First-principles data

compound & symmetry & method & maximum local magnetic moment [μ_B] & saturation magnetisation μ_0M_s [T] & magnitude of the spin polarization at the Fermi level [%] & E(lowest non-FM order) − E(FM) [meV per magnetic atom] \\
\hline
Tl3CoCl6 & P21/c & r2SCAN+U & 2.59 & 0.09 & 61 & 25 \\